Calculated properties

When the complex formed by a vacancy on the gallium sublattice and nitrogen incorporated on the oxygen sublattice in β-gallia [C2/m] (Ga site with 4 O neighbours at a mean 1.84 Å and O site with 3 Ga neighbours at a mean 1.87 Å, magnetic moment 1 μ_B at q = -1 and 0 μ_B at q = -2, metastable configuration at q = -1) is calculated with DD-r²SCAN (remark: one charge is never the lowest (negative U); such values missed their lab check), the vertical emission energy if radiative (electron capture at charge -1) is 0.62 eV and the vertical photoionization energy (electron release from charge -2) is 4.15 eV.
We ran HISS on a Si vacancy with added 2 H near the interface of Si4O5N2 on Si(001) (1.0 Å into the Si from interface 1) (remark: one site in one model; one charge is only metastable; the same calculation in HSE06 missed its lab check) and found that its transition level above valence band of Si (+2/+1) is -0.08 eV and its transition level above valence band of Si (-1/-2) is 1.88 eV.
We ran HSE06 hybrid DFT on a substitutional tungsten impurity in diamond-cubic germanium (at the measured lattice, charge 0, spin 1, about Td symmetry, nucleus: Ge with 4 Ge at 2.45 Å, 4.03 Å from the atom with the most spin, mean of 12 alike) (remark: the isotropic part lacks core polarization) and found that its principal ⁷³Ge hyperfine value (smallest in size) is -6.96 MHz, its principal ⁷³Ge hyperfine value (middle in size) is -6.98 MHz and its principal ⁷³Ge hyperfine value (largest in size) is -8.10 MHz.
When a single Mo adatom at a B step (with a triangular microfacet) of fcc Co(111) is calculated with transition-state theory on r²SCAN+rVV10 with RPBE's prefactor (remark: this method missed its lab check on barriers; the adatom is metastable, as it's lower once it enters or rearranges the surface; functionals disagree on its spin), the rate per path of hopping on the terrace (25 °C) is 5.9e+08 s⁻¹, the rate per path of hopping on the terrace (100 °C) is 3.3e+09 s⁻¹, the rate per path of hopping on the terrace (250 °C) is 2.4e+10 s⁻¹ and the rate per path of hopping on the terrace (400 °C) is 7e+10 s⁻¹.
We ran HSE06 ΔSCF on a Si atom (bonded to 3 O at 1.63 to 1.65 Å and 1 B at 2.02 Å; bonded to the added B; 0.3 Å into the Si from the interface) at a Si dangling bond (backed by three Si, a model of the Pb1 centre) with B in place of the Si (charge -1; spin moment 1 μB; 1.0 Å into the Si from the interface) in a stack of SiO2/Si(001) interface (remark: atoms' shifts narrowly missed their lab check; one small model of the interface; the mean of any spin-split line; the frozen core made Si's shifts 12% too large in test molecules) and found that its core-level Si 2p binding-energy shift (relative to the same atom without the defect) is -0.93 eV.
We ran r²SCAN-D4/SMD//B3LYP-D4 on the aqueous cleavage of the Si-Ge bond of Si(OH)-Ge at a corner of a ten-atom cage cut from silicon and capped with H, as on a (111) face, with Si elsewhere (a cluster model of SiGe) by F⁻ (explicit solvation by 3 further H2O, 1 mol dm⁻³ etchant, by an associative mechanism) (remark: this method missed its lab check; ωB97M-V's barriers for Ge and SiGe are far above those from measured etch rates) and found that its Gibbs energy barrier at 25 °C (largest rise from the reactants or any minimum reached first) is 41.0 kJ/mol and its log10 of the Eyring rate per bond in s⁻¹ (25 °C, 1 mol/L of etchant) is 5.6.
We ran r²SCAN+rVV10 on the band of the antisymmetric deformation of CH3 bonded to Si (4 modes per cell) at the reacting site after the step O-H* + SiMe3(OMe) → O-SiMe2(OMe)* + CH4 on Q³ α-cristobalite SiO2(101) surface (4.9 SiOH nm⁻²) (lateral cell size 1.6 nm²) (remark: such values missed their lab check in r2SCAN+rVV10; the product may have lower forms) and found that its harmonic wavenumber (intensity-weighted mean) is 1444 cm-1 and its harmonic wavenumber with D in place of H is 1041 cm-1.
We ran optB88-vdW//rev-vdW-DF2 on the reaction SiH2Cl2* → SiHCl2* + H* on Si-terminated Mo3Si(110) precovered with 17.0 O per nm² (1.35 nm² cell) (remark: the same calculation in rev-vdW-DF2 missed its lab check on clean surfaces' barriers; the layer has a lower arrangement that the search missed; the barrier may be too high, as the path starts above the reactants' lowest state; the surface itself rearranges; counts from the reactant's rearranged layer; the top may be too high, as its layer is in a higher form than the reactant's; the search may have missed a lower arrangement of the layer; may include a further rebuilding of the surface; it binds differently on the clean surface) and found that its energy of the transition state less that on the clean surface, both relative to the gas is 7.21 eV.
We ran DD-PBE0 on HSE06 geometries on Ga on P's site in zinc-blende InP [F-43m] (charge 0, spin 1, about C3v symmetry, nucleus: In with 4 P at 2.56 Å, 6.46 Å from the atom with the most spin, mean of 6 alike) (remark: the ground state is unsure) and found that its net spin on the atom (in its Voronoi cell) is 0.013 electrons.
We ran r2SCAN meta-GGA on a Zn atom (with a share of the trapped electrons; neighbours O at 1.88, 2.09 and 2.23 Å; nearest metal Ga at 2.34 Å; 1.87 Å from the defect) at an O vacancy (charge 0; the missing O was bonded to 2 Ga and 1 Zn; nearest metals Ga at 1.4 Å, Zn at 1.9 Å, Ga at 2.0 Å, Ga at 3.3 Å and Ga at 3.4 Å) in a-Ga-Zn-O (cation ratio Ga:Zn = 1:1) (remark: not checked against measurements; a learned potential made the glass; with the core hole its sign may differ) and found that its initial-state Zn 1s binding-energy shift (relative to its element's mean in the defect-free film) is 0.38 eV and its initial-state Zn 1s binding-energy shift (relative to the same atom without the defect) is 0.34 eV.
We ran rev-vdW-DF2 on Ni(CH3C(O)CHC(CH2)O)/Ni2Al3(10-11) (Al-terminated) (remark: this method missed its lab check) and found that its formation energy (against Ni(s), CH4(g), H2O(g) and H2(g)) is 2.50 eV.
We ran r²SCAN on r²SCAN+rVV10 geometries on a surface Hf atom (bonded to 5 O, and to Cl of the adsorbate; 0.8 Å below the adsorbate-free surface's top heavy atom; one of 2 alike) beside intact adsorbed TiCl4 on bare, unpassivated (001) surface of the monoclinic polymorph of HfO2 (surface coverage 0.95 nm⁻²) (remark: the surface is metastable, as it has a lower form; at best metastable, as a reacted form is lower) and found that its Bader charge of Hf (ground state) is 2.60 e, its Bader charge of Hf (with the core hole, counting its charge) is 2.72 e and its range of the initial-state Hf 4f7/2 shifts over the like atoms (highest less lowest) is 0.16 eV.
When the band of the C-C stretch of CH bonded to two C (mixed with the bend of CH bonded to two C; the 2nd highest in wavenumber of 4 such; one mode per cell) at the reacting site after the step Si-H* + SiPh(OMe)3 → Si-SiPh(OMe)2* + MeOH on Si(100)-(2×1):H with one H bonded to each Si of every dimer (lateral cell size 1.2 nm²) is calculated with rev-vdW-DF2 (remark: the product may have lower forms), the harmonic wavenumber is 1333 cm-1.
When an extra Ir atom in organosilicate glass (SiCOH) with one methyl group to each Si (charge 0, mean over cells' lowest sites) is calculated with r2SCAN meta-GGA (remark: not checked against measurements; the glass is a bond-switching model), the solution energy (against bulk Ir) is 3.93 eV and the solution energy (against a free Ir atom) is -3.17 eV.
We ran ωB97M-V/SMD//B3LYP-D4 on the aqueous cleavage of the Si-O bond of SiF3-OTi(OH)3 (a cluster model of a silicate of Ti) by HF with H3O⁺ (3 further explicit waters, etchant at 1 mol/L, its parts already together, associative path) (remark: this method missed its lab check; includes the metal's uptake of water; the metal may hold too few waters; forms with a further bridge, which can be much lower, were left out) and found that its electronic energy of the reactant complex relative to the separated reactants is -101.9 kJ/mol, its electronic energy of the first transition state relative to the separated reactants (Si-F forms and 2 H transfers) is -80.0 kJ/mol, its electronic energy of the first intermediate relative to the separated reactants (adduct) is -131.6 kJ/mol, its electronic energy of the second transition state relative to the separated reactants (Si-O forms) is -117.1 kJ/mol, its electronic energy of the second intermediate relative to the separated reactants (adduct) is -136.7 kJ/mol and its electronic energy of the third transition state relative to the separated reactants (Si-O breaks and H transfer) is -100.2 kJ/mol.
We ran harmonic transition-state theory on RPBE//rev-vdW-DF2 on the HCOOH* → COOH* + H* step on an Ru(10-15) slab with 2.4 Me-amd per nm² already adsorbed (1.69 nm² cell, Me-amd: N,N'-dimethylacetamidinate) (remark: no saddle, as the path falls straight to the products) and found that its log10 of the backward rate constant in s⁻¹ (300 °C, per site at unit coverages) is 3.3.